Relaxed structures from a DFT study of Si on Al's site near the interface of amorphous Al2O3 on amorphous InGaZn4O7

They can include metastable forms and reference structures, such as a clean host or a free molecule. Learned potentials proposed many of the starting structures, and made any amorphous part.

A periodic cell (Al51Ga11In11O155SiZn44, charge +1), relaxed in r2SCAN:
273
Lattice="11 0 0 0 11 0 0 0 25.5228" pbc="T T T"
Al 3.62 1.35 0.048
Zn 3.556 4.387 0.051
Zn 0.551 1.327 0.197
O 5.512 3.892 0.178
O 8.557 7.745 0.172
Al 10.675 4.571 0.355
Zn 2.237 6.974 0.397
Zn 10.508 7.897 0.446
Zn 5.085 8.637 0.397
Ga 6.642 0.493 0.52
O 6.999 9.723 0.588
In 7.556 5.809 0.676
O 3.205 8.842 0.797
Zn 8.622 2.295 1.422
O 2.986 5.591 1.44
O 6.011 7.192 1.433
O 3.948 1.869 1.708
O 10.425 1.544 1.828
O 6.877 1.357 2.127
O 7.757 3.968 2.066
O 10.845 4.457 2.147
O 0.88 7.592 2.082
In 7.748 8.443 2.123
In 5.702 3.179 2.271
Zn 4.461 6.505 2.372
Zn 1.348 5.684 2.576
O 8.692 6.588 2.561
Zn 2.365 8.891 2.638
Zn 10.733 10.878 2.786
O 9.548 9.349 2.946
O 1.682 10.672 3.041
Ga 3.059 0.939 3.06
Zn 0.336 2.755 3.162
O 4.874 4.86 3.309
Zn 10.487 7.667 3.509
In 8.951 4.801 3.626
O 3.811 7.9 3.606
O 6.965 9.576 3.658
Zn 6.328 0.599 3.846
O 2.159 2.413 3.817
O 4.418 10.964 3.817
O 5.47 2.487 4.393
O 1.956 5.451 4.436
Zn 5.262 8.959 4.433
In 3.435 3.833 4.648
Ga 8.668 10.006 4.596
O 10.205 3.348 4.708
O 10.301 0.155 4.774
Zn 5.746 5.752 4.803
O 0.943 8.37 4.813
O 9.956 6.298 5.021
Zn 2.617 7.287 5.045
Zn 1.046 10.323 5.22
O 7.566 4.999 5.255
O 7.689 0.43 5.353
O 6.364 7.376 5.548
Zn 4.353 0.544 5.692
In 0.382 4.818 5.729
O 8.933 8.633 5.803
Zn 9.441 1.573 5.874
Ga 8.139 6.852 5.885
O 4.657 4.664 6.069
O 2.498 0.262 6.171
In 6.463 3.246 6.153
O 5.094 9.764 6.207
O 1.856 3.581 6.638
In 10.782 7.963 6.561
O 3.297 7.74 6.783
Zn 1.524 1.668 6.922
Zn 6.689 10.763 6.909
O 5.455 1.453 7.065
O 8.216 2.467 7.122
Zn 5.377 8.133 7.213
O 0.581 6.175 7.393
O 0.792 9.56 7.363
Zn 2.86 9.599 7.393
O 10.736 1.484 7.541
O 8.696 6.841 7.71
Zn 4.674 5.103 7.944
Zn 2.386 6.779 8.148
O 6.234 4.021 8.2
O 6.805 9.576 8.43
Zn 9.718 2.869 8.474
Ga 1.958 3.838 8.498
O 5.565 6.754 8.535
Zn 4.238 1.21 8.556
Zn 0.082 10.859 8.589
Zn 6.973 2.302 8.713
Zn 7.268 5.636 8.78
Zn 10.213 5.734 8.858
O 3.874 10.327 8.92
O 2.605 2.169 8.956
O 3.106 5.141 9.072
In 8.389 8.434 9.173
O 0.333 3.986 9.31
O 8.763 4.476 9.254
O 2.21 7.919 9.628
O 9.53 10.137 9.632
O 5.701 1.393 9.932
Zn 5.67 10.178 10.019
O 8.566 2.035 10.063
O 10.298 7.218 10.136
O 1.131 0.023 10.258
Zn 5.516 7.277 10.392
O 7.494 7.034 10.453
Ga 8.486 0.319 10.689
In 2.818 9.651 10.658
Ga 1.008 7.293 10.842
In 2.137 1.74 10.997
Ga 8.399 3.727 10.951
Zn 3.418 5.182 11.149
O 4.692 8.814 11.246
Zn 0.354 4.395 11.291
Zn 10.764 9.969 11.32
O 7.154 10.276 11.288
Ga 5.425 2.47 11.37
O 6.622 3.888 11.368
O 3.757 3.271 11.636
O 1.631 5.761 11.63
O 3.459 0.351 11.815
O 9.552 4.92 11.787
Zn 8.965 6.902 11.765
O 1.175 8.783 11.946
O 4.897 6.154 11.967
O 0.608 2.643 12.11
O 9.607 0.289 12.168
Zn 6.438 5.318 12.737
O 9.394 8.563 12.711
Ga 10.118 1.818 12.994
Zn 4.785 7.868 12.977
Zn 7.806 9.646 13.002
O 5.639 1.616 13.112
O 8.518 2.779 13.07
Al 4.078 0.643 13.416
O 7.99 6.144 13.636
Zn 0.089 8.577 13.6
Zn 9.295 4.751 13.731
Zn 4.186 3.478 13.777
O 3.105 1.881 14.132
Ga 7.039 2.406 14.146
Zn 1.405 2.799 14.145
O 3.041 7.519 14.051
O 6.372 8.34 14.101
O 6.097 4.083 14.306
O 2.651 4.723 14.26
O 0.524 6.768 14.303
O 4.23 10.073 14.316
O 0.067 1.313 14.419
O 10.761 3.976 14.509
Si 2.111 6.251 14.54
O 7.217 10.686 14.58
O 1.24 9.727 14.727
Al 7.623 7.305 14.953
Al 2.858 9.076 14.971
Al 5.811 9.783 15.242
Al 0.316 0.03 15.517
O 7.75 1.915 15.803
O 9.188 7.756 15.829
O 9.674 10.429 15.946
Al 8.094 0.208 15.997
Al 5.918 4.801 16.035
O 4.311 5.65 16.072
Al 0.024 6.86 16.067
O 4.602 3.2 16.152
Al 10.849 3.889 16.225
O 1.844 6.167 16.187
O 6.76 6.429 16.187
O 1.57 3.267 16.303
Al 3.111 4.264 16.282
O 5.348 0.162 16.558
O 3.199 8.613 16.597
O 10.176 5.484 16.747
O 6.465 8.932 16.687
O 0.914 0.542 17.007
O 7.431 4.207 16.952
Al 9.723 9.013 16.996
Al 4.867 1.771 17.146
O 0.35 8.313 17.074
O 9.868 2.932 17.262
Al 7.972 2.572 17.535
Al 3.481 6.405 17.51
Al 1.621 1.972 17.567
Al 8.599 5.356 17.621
O 7.738 0.033 17.748
Al 6.408 7.459 17.779
Al 1.951 8.718 17.839
O 3.298 1.531 17.958
O 3.081 4.674 18.024
Al 6.093 10.251 17.991
O 6.185 2.379 18.216
O 5.029 6.527 18.446
O 7.777 6.609 18.56
O 2.434 7.248 18.643
O 9.46 9.439 18.691
O 2.205 10.084 18.879
O 1.088 2.914 18.959
O 8.793 1.911 19.091
Al 10.199 3.073 19.144
O 5.928 8.813 19.053
O 9.146 4.565 19.163
O 5.113 0.163 19.339
Al 8.939 0.153 19.263
Al 3.346 0.365 19.302
Al 2.511 4.157 19.602
Al 5.758 3.094 19.752
O 6.453 4.695 20.081
O 1.114 5.31 20.072
Al 5.186 5.926 20.102
Al 9.995 8.512 20.085
O 3.959 3.064 20.15
Al 8.156 5.638 20.196
O 0.721 8.424 20.167
O 10.673 0.27 20.278
Al 1.995 6.984 20.348
O 9.321 7.003 20.482
Al 1.179 10.161 20.456
O 3.563 5.557 20.646
Al 5.025 8.64 20.576
O 7.762 10.797 20.572
O 2.454 0.436 20.834
Al 6.121 0.338 20.898
O 10.516 3.042 20.974
O 3.3 8.332 20.992
O 5.95 2.069 21.177
O 5.855 7.16 21.191
Al 0.527 4.402 21.442
Al 10.743 1.44 21.696
O 9.526 9.193 21.666
O 5.291 9.977 21.667
Al 4.312 2.604 21.884
O 2.148 3.788 22.025
O 8.353 5.563 22.052
O 1.82 6.643 22.152
Al 9.026 7.307 22.213
Al 8.409 10.48 22.25
O 0.945 10.081 22.386
O 9.23 1.129 22.539
Al 3.271 5.33 22.52
Al 2.352 0.321 22.621
O 3.982 1.133 22.799
O 4.707 4.078 22.828
Al 2.969 8.064 22.769
O 6.833 0.313 23
O 1.071 1.624 22.954
O 10.759 4.835 22.985
O 7.622 7.956 23.009
Al 5.97 7.221 23.096
O 4.207 6.819 23.162
O 10.432 7.501 23.3
O 7.539 3.38 23.406
Al 8.935 4.588 23.364
Al 10.616 9.316 23.403
Al 5.066 10.548 23.406
O 3.255 9.836 23.503
Al 7.89 1.661 23.56
Al 0.812 6.359 23.681
Al 1.641 3.266 23.776
O 8.964 9.95 23.919
Al 6.032 4.221 24.016
O 2.268 5.082 24.093
O 5.743 8.861 24.108
O 6.535 5.882 24.215
O 1.936 7.858 24.246
Al 7.697 8.888 24.569
O 3.027 2.736 24.751
Al 2.12 9.565 25.03
O 5.046 0.403 25.102
O 0.394 3.159 25.111
O 9.062 4.722 25.145
O 0.297 9.538 25.113
O 8.009 1.472 25.284
O 0.335 6.138 25.444
O 2.175 0.323 25.496

A periodic cell (Al51Ga11In11O155SiZn44, charge +1), relaxed in r2SCAN:
273
Lattice="11 0 0 0 11 0 0 0 25.5228" pbc="T T T"
O 2.185 0.32 0.005
Al 3.627 1.352 0.042
Zn 3.562 4.38 0.049
Zn 0.559 1.333 0.181
O 5.516 3.89 0.179
O 8.568 7.754 0.179
Al 10.682 4.579 0.349
Zn 2.272 6.942 0.351
Zn 10.524 7.903 0.437
Zn 5.095 8.643 0.38
Ga 6.656 0.502 0.511
O 7.013 9.732 0.583
In 7.568 5.823 0.667
O 3.213 8.831 0.792
Zn 8.625 2.317 1.413
O 2.993 5.59 1.449
O 6.016 7.202 1.435
O 3.954 1.884 1.701
O 10.43 1.563 1.824
O 6.88 1.367 2.122
O 7.765 3.987 2.067
O 10.847 4.47 2.144
O 0.868 7.603 2.1
In 7.748 8.455 2.123
In 5.712 3.194 2.264
Zn 4.465 6.52 2.373
Zn 1.347 5.704 2.572
O 8.7 6.608 2.582
Zn 2.365 8.886 2.612
Zn 10.695 10.897 2.764
Ga 3.053 0.956 3.035
O 9.54 9.362 2.969
O 1.668 10.678 3.032
Zn 0.332 2.776 3.164
O 4.886 4.879 3.314
Zn 10.48 7.673 3.521
In 8.949 4.817 3.638
O 3.798 7.905 3.62
O 6.954 9.582 3.663
Zn 6.313 0.612 3.839
O 2.157 2.421 3.815
O 4.396 10.981 3.819
O 5.473 2.504 4.383
O 1.951 5.459 4.443
Zn 5.257 8.963 4.432
In 3.441 3.846 4.628
Ga 8.655 10.015 4.612
O 10.203 3.367 4.715
O 10.294 0.171 4.787
Zn 5.753 5.762 4.817
O 0.944 8.399 4.849
O 9.956 6.322 5.049
Zn 2.614 7.292 5.067
Zn 1.08 10.359 5.079
O 7.569 5.01 5.276
O 7.67 0.44 5.353
O 6.369 7.388 5.567
Zn 4.298 0.545 5.689
In 0.382 4.833 5.746
O 8.926 8.658 5.84
Zn 9.431 1.576 5.894
Ga 8.145 6.864 5.911
O 4.645 4.668 6.072
O 2.434 0.237 6.172
In 6.449 3.246 6.158
O 5.045 9.765 6.203
In 10.783 7.993 6.587
O 1.815 3.575 6.676
O 3.28 7.707 6.826
Zn 6.643 10.791 6.895
O 5.399 1.463 7.049
Zn 1.505 1.65 6.987
O 8.193 2.458 7.132
Zn 5.359 8.145 7.22
O 0.577 6.182 7.421
Zn 2.844 9.594 7.369
O 10.709 1.474 7.608
O 0.831 9.426 7.595
O 8.712 6.859 7.745
Zn 4.679 5.135 7.936
O 6.239 4.037 8.201
Zn 2.332 6.816 8.215
O 6.757 9.615 8.422
Zn 9.684 2.853 8.508
Ga 1.969 3.827 8.525
O 5.591 6.762 8.529
Zn 4.216 1.185 8.563
Zn 0.073 10.835 8.645
Zn 6.955 2.319 8.741
Zn 7.297 5.623 8.802
O 2.556 2.119 8.924
Zn 10.241 5.727 8.896
O 3.838 10.299 8.914
O 3.123 5.123 9.106
In 8.33 8.479 9.147
O 8.797 4.457 9.295
O 0.417 4.058 9.448
O 9.52 10.109 9.678
O 5.679 1.388 9.928
O 2.385 7.689 9.883
Zn 5.662 10.221 10.042
O 8.54 2.028 10.068
O 10.395 7.11 10.256
O 1.128 10.982 10.312
O 7.517 7.047 10.43
Zn 5.524 7.298 10.374
Ga 8.504 0.325 10.734
In 2.818 9.621 10.665
In 2.138 1.715 11.004
Ga 8.399 3.694 11.017
Ga 1.027 7.312 11.007
Zn 3.534 5.119 11.079
O 4.731 8.839 11.23
O 6.596 3.881 11.349
O 7.156 10.291 11.307
Ga 5.395 2.455 11.384
Zn 0.362 4.41 11.387
Zn 10.749 9.967 11.424
O 3.711 3.229 11.552
O 3.502 0.326 11.773
O 9.56 4.919 11.83
Zn 8.95 6.905 11.77
O 4.904 6.157 11.934
O 0.654 2.66 12.137
O 1.709 5.839 12.091
O 1.171 8.803 12.057
O 9.634 0.354 12.188
Zn 6.404 5.287 12.747
O 9.39 8.597 12.674
Zn 4.803 7.887 12.947
O 8.491 2.764 13.007
Zn 7.767 9.626 13.02
O 5.63 1.6 13.118
Ga 10.142 1.882 13.053
Al 4.082 0.566 13.392
O 7.951 6.179 13.602
Zn 10.963 8.551 13.739
Zn 9.25 4.814 13.782
Si 2.034 6.134 13.767
O 3.018 7.458 13.871
Zn 4.248 3.347 14.015
O 3.109 1.78 14.116
Ga 7.062 2.374 14.139
O 6.343 8.346 14.084
Zn 1.454 2.738 14.171
O 2.645 4.67 14.202
O 6.155 4.062 14.317
O 0.557 6.688 14.32
O 4.193 9.997 14.295
O 0.141 1.244 14.384
O 10.657 3.844 14.442
O 7.203 10.667 14.596
O 1.22 9.638 14.776
Al 7.582 7.329 14.944
Al 2.83 8.932 14.923
Al 5.766 9.789 15.249
Al 0.358 0.006 15.534
O 7.791 1.892 15.781
O 9.045 7.896 15.756
Al 8.119 0.179 15.995
Al 5.929 4.813 16.04
O 4.374 5.675 16.045
O 9.717 10.446 15.974
O 4.525 3.215 16.075
O 1.541 3.271 16.248
Al 10.812 3.861 16.166
Al 2.995 4.443 16.232
O 6.824 6.412 16.21
Al 0.376 6.685 16.154
O 1.935 5.981 16.352
O 5.313 0.187 16.529
O 10.15 5.498 16.623
O 3.177 8.492 16.558
O 6.33 8.919 16.689
O 7.436 4.192 16.93
O 0.963 0.553 17.003
Al 9.746 8.959 16.951
Al 4.83 1.807 17.099
O 0.367 8.225 17.063
O 9.869 2.918 17.235
Al 1.637 2.01 17.537
Al 7.975 2.571 17.514
Al 8.579 5.4 17.549
Al 3.488 6.437 17.467
O 7.718 0.002 17.731
Al 6.411 7.476 17.791
Al 1.966 8.693 17.84
O 3.298 1.556 17.957
O 3.206 4.638 18.033
Al 6.059 10.257 17.973
O 6.162 2.391 18.171
O 5.034 6.565 18.446
O 7.788 6.625 18.558
O 2.479 7.257 18.671
O 9.491 9.428 18.655
O 1.089 2.942 18.926
O 2.224 10.076 18.855
O 8.795 1.9 19.06
Al 10.202 3.081 19.108
O 9.16 4.58 19.096
O 5.97 8.836 19.078
Al 8.941 0.136 19.23
O 5.104 0.168 19.322
Al 3.34 0.379 19.282
Al 2.54 4.168 19.569
Al 5.743 3.096 19.72
O 6.457 4.691 20.052
O 1.14 5.314 20.062
Al 5.193 5.929 20.084
Al 10.007 8.507 20.061
O 3.955 3.054 20.164
Al 8.176 5.634 20.158
O 0.734 8.424 20.157
O 10.681 0.266 20.264
Al 2.018 6.984 20.352
Al 1.187 10.158 20.437
O 9.351 6.99 20.468
Al 5.04 8.64 20.577
O 7.775 10.804 20.558
O 3.582 5.557 20.661
O 2.455 0.434 20.817
Al 6.127 0.336 20.858
O 10.521 3.048 20.947
O 3.315 8.341 21.005
O 5.966 2.066 21.149
O 5.859 7.155 21.194
Al 0.541 4.402 21.424
O 9.526 9.186 21.646
Al 10.75 1.444 21.672
O 5.308 9.988 21.66
Al 4.339 2.599 21.88
O 2.146 3.797 22.041
O 8.357 5.558 22.028
O 1.831 6.645 22.154
Al 9.034 7.306 22.193
Al 8.419 10.488 22.233
O 0.956 10.075 22.377
O 9.243 1.134 22.529
Al 3.281 5.329 22.52
Al 2.36 0.32 22.602
O 3.99 1.132 22.793
O 4.717 4.071 22.836
Al 2.981 8.069 22.769
O 1.075 1.62 22.945
O 6.85 0.317 23.009
O 10.766 4.838 22.973
O 7.636 7.941 23.012
Al 5.979 7.216 23.089
O 4.215 6.821 23.177
Al 8.941 4.594 23.348
O 10.435 7.502 23.293
O 7.55 3.381 23.407
Al 10.625 9.316 23.388
Al 5.082 10.56 23.394
O 3.264 9.845 23.508
Al 7.907 1.662 23.555
Al 0.812 6.36 23.668
Al 1.643 3.267 23.767
O 8.975 9.951 23.903
Al 6.043 4.219 24.016
O 2.28 5.092 24.105
O 5.759 8.867 24.1
O 6.544 5.88 24.219
O 1.937 7.868 24.241
Al 7.709 8.891 24.558
O 3.022 2.732 24.75
Al 2.127 9.569 25.027
O 5.056 0.409 25.1
O 0.395 3.163 25.105
O 9.07 4.733 25.136
O 0.302 9.547 25.107
O 8.028 1.479 25.282
O 0.346 6.146 25.442

A periodic cell (Al51Ga11In11O155SiZn44, net moment 1 μB), relaxed in r2SCAN:
273
Lattice="11 0 0 0 11 0 0 0 25.5228" pbc="T T T"
Al 3.616 1.352 0.046
Zn 3.555 4.388 0.053
Zn 0.551 1.329 0.227
O 5.505 3.88 0.162
O 8.56 7.751 0.171
Al 10.68 4.57 0.354
Zn 2.228 6.978 0.408
Zn 5.082 8.631 0.391
Ga 6.636 0.497 0.513
Zn 10.509 7.894 0.456
O 7.001 9.727 0.585
In 7.557 5.804 0.677
O 3.201 8.847 0.798
Zn 8.611 2.299 1.431
O 2.986 5.593 1.445
O 6.001 7.195 1.427
O 3.943 1.872 1.702
O 10.413 1.544 1.835
O 6.86 1.363 2.119
O 7.741 3.971 2.064
O 10.85 4.46 2.141
O 0.875 7.592 2.085
In 7.743 8.439 2.131
In 5.684 3.188 2.283
Zn 4.462 6.504 2.393
O 8.679 6.577 2.547
Zn 1.352 5.678 2.601
Zn 2.364 8.888 2.652
Zn 10.716 10.887 2.807
O 9.543 9.343 2.971
O 1.673 10.674 3.038
Ga 3.048 0.95 3.057
Zn 0.329 2.768 3.177
O 4.875 4.867 3.341
Zn 10.505 7.674 3.537
In 8.94 4.807 3.638
O 3.796 7.893 3.633
O 6.956 9.564 3.671
Zn 6.331 0.589 3.83
O 2.155 2.424 3.817
O 4.414 10.96 3.792
O 5.439 2.474 4.42
Zn 5.236 8.981 4.442
O 1.94 5.458 4.467
Ga 8.664 10.004 4.622
O 10.19 3.354 4.717
In 3.421 3.845 4.691
O 10.298 0.155 4.8
Zn 5.741 5.779 4.839
O 0.96 8.389 4.837
O 9.95 6.329 5.037
Zn 2.62 7.275 5.099
Zn 1.069 10.346 5.199
O 7.67 0.432 5.346
O 7.563 5.02 5.275
Zn 4.353 0.63 5.648
O 6.374 7.407 5.579
In 0.364 4.829 5.782
Zn 9.444 1.6 5.865
Ga 8.154 6.871 5.913
O 8.936 8.665 5.865
O 2.498 0.304 6.146
O 4.665 4.68 6.108
In 6.461 3.268 6.165
O 5.002 9.785 6.218
In 10.803 7.99 6.597
O 1.865 3.612 6.697
O 3.3 7.699 6.853
Zn 6.642 10.786 6.888
Zn 1.54 1.691 6.966
O 5.443 1.469 7.082
O 8.204 2.458 7.118
Zn 5.38 8.141 7.228
Zn 2.949 9.632 7.309
O 0.876 9.527 7.44
O 0.599 6.205 7.456
O 10.74 1.507 7.576
O 8.721 6.855 7.747
Zn 4.691 5.123 7.989
O 6.261 4.032 8.228
Zn 2.369 6.819 8.263
O 6.742 9.6 8.408
Zn 9.7 2.878 8.462
Zn 4.224 1.183 8.56
Ga 1.994 3.849 8.558
O 5.612 6.763 8.554
Zn 0.1 10.856 8.585
Zn 6.951 2.284 8.713
Zn 7.32 5.631 8.78
O 2.592 2.139 8.95
O 3.862 10.297 8.933
Zn 10.303 5.741 8.955
In 8.318 8.469 9.125
O 3.154 5.121 9.181
O 8.833 4.476 9.258
O 0.45 4.051 9.502
O 9.531 10.106 9.616
O 5.683 1.378 9.939
O 2.401 7.666 9.942
O 8.558 2.03 10.039
Zn 5.662 10.203 10.039
O 10.466 7.107 10.334
O 1.148 10.973 10.253
Zn 5.545 7.282 10.406
O 7.548 7.048 10.452
Ga 8.524 0.322 10.69
In 2.834 9.609 10.667
Ga 8.425 3.706 10.949
In 2.14 1.699 10.99
Ga 1.098 7.249 11.136
Zn 3.468 5.128 11.209
O 4.748 8.83 11.273
Zn 10.757 9.923 11.302
O 7.169 10.308 11.28
Ga 5.424 2.441 11.39
O 6.641 3.849 11.376
Zn 0.416 4.413 11.455
O 3.75 3.214 11.656
O 3.465 0.31 11.824
O 9.573 4.879 11.812
Zn 9 6.903 11.781
O 4.93 6.143 11.962
O 1.2 8.848 12.045
O 9.676 0.325 12.127
O 0.681 2.622 12.169
O 1.72 5.787 12.202
Zn 6.438 5.275 12.743
O 9.372 8.619 12.681
Ga 10.157 1.825 13.021
Zn 4.754 7.837 12.983
Zn 7.745 9.616 12.984
O 5.635 1.572 13.135
O 8.53 2.739 13.069
Al 4.078 0.538 13.43
O 7.987 6.141 13.611
Zn 9.266 4.739 13.745
Zn 0.007 8.675 13.658
Zn 4.24 3.325 13.903
O 2.959 7.434 13.93
Ga 7.064 2.367 14.142
Si 1.939 6.1 14.088
O 0.349 6.781 14.143
O 6.367 8.312 14.098
O 3.139 1.728 14.235
Zn 1.473 2.709 14.169
O 2.701 4.581 14.2
O 6.147 4.048 14.315
O 4.207 9.953 14.33
O 0.097 1.255 14.43
O 10.752 3.924 14.451
O 7.21 10.652 14.589
O 1.252 9.666 14.827
Al 7.62 7.285 14.935
Al 2.837 8.9 14.955
Al 5.799 9.75 15.24
Al 0.34 0.009 15.564
O 7.771 1.879 15.799
O 9.16 7.77 15.782
O 1.726 5.993 15.864
Al 0.045 6.792 15.946
Al 8.107 0.172 15.994
Al 5.892 4.793 16.029
O 4.336 5.721 16.017
O 9.691 10.402 15.96
O 4.558 3.262 16.125
Al 2.993 4.44 16.149
Al 10.843 3.885 16.174
O 6.815 6.403 16.205
O 1.553 3.257 16.259
O 5.322 0.163 16.538
O 3.184 8.383 16.59
O 10.121 5.474 16.661
O 6.408 8.915 16.692
O 7.403 4.181 16.952
O 0.345 8.212 17.042
Al 9.736 8.956 16.976
O 0.884 0.556 17.059
Al 4.837 1.801 17.084
O 9.87 2.932 17.228
Al 1.631 1.998 17.531
Al 7.971 2.561 17.513
Al 3.561 6.507 17.453
Al 8.567 5.36 17.571
O 7.728 10.999 17.738
Al 6.438 7.463 17.789
Al 1.916 8.643 17.837
O 3.294 1.528 17.931
O 3.038 4.769 17.922
Al 6.073 10.254 17.981
O 6.164 2.359 18.182
O 5.061 6.534 18.445
O 7.8 6.614 18.562
O 2.438 7.201 18.637
O 9.469 9.412 18.667
O 2.22 10.04 18.824
O 1.101 2.952 18.913
O 8.801 1.895 19.055
Al 10.204 3.073 19.099
O 9.151 4.56 19.119
O 5.952 8.816 19.062
Al 8.935 0.134 19.236
O 5.096 0.143 19.328
Al 3.335 0.341 19.251
Al 2.506 4.2 19.488
Al 5.74 3.097 19.711
O 3.941 3.114 20.085
O 6.46 4.689 20.058
O 1.127 5.3 20.073
Al 5.199 5.925 20.101
O 0.729 8.41 20.128
Al 9.999 8.493 20.069
Al 8.179 5.621 20.174
O 10.669 0.249 20.252
Al 2.021 6.963 20.345
Al 1.178 10.144 20.418
O 9.343 6.98 20.478
O 3.567 5.582 20.632
Al 5.035 8.641 20.575
O 7.754 10.806 20.554
O 2.444 0.419 20.785
Al 6.107 0.348 20.883
O 10.535 3.022 20.932
O 3.304 8.337 20.983
O 5.903 2.076 21.139
O 5.862 7.16 21.192
Al 0.564 4.36 21.427
O 9.516 9.183 21.642
Al 10.741 1.424 21.669
O 5.294 9.98 21.663
Al 4.248 2.636 21.839
O 2.188 3.757 22.035
O 8.361 5.548 22.038
O 1.829 6.642 22.147
Al 9.027 7.294 22.203
Al 8.404 10.48 22.229
O 0.944 10.066 22.354
O 9.229 1.127 22.519
Al 3.281 5.333 22.516
Al 2.347 0.316 22.584
O 3.962 1.144 22.755
O 4.714 4.087 22.801
Al 2.971 8.068 22.763
O 1.066 1.614 22.925
O 6.831 0.324 22.981
O 10.779 4.806 22.964
O 7.629 7.942 23.011
Al 5.974 7.218 23.097
O 4.211 6.825 23.156
O 10.439 7.491 23.279
O 7.545 3.373 23.396
Al 8.947 4.576 23.353
Al 10.617 9.307 23.387
Al 5.063 10.559 23.393
O 3.251 9.845 23.491
Al 7.896 1.656 23.556
Al 0.821 6.352 23.674
Al 1.642 3.257 23.775
O 8.962 9.948 23.896
Al 6.031 4.213 24.003
O 2.272 5.082 24.085
O 5.747 8.866 24.1
O 6.534 5.875 24.21
O 1.944 7.857 24.243
Al 7.7 8.889 24.567
O 3.03 2.734 24.743
Al 2.118 9.568 25.027
O 5.043 0.413 25.08
O 0.397 3.153 25.108
O 9.07 4.722 25.131
O 0.295 9.531 25.094
O 8.011 1.468 25.279
O 0.336 6.138 25.432
O 2.171 0.324 25.498
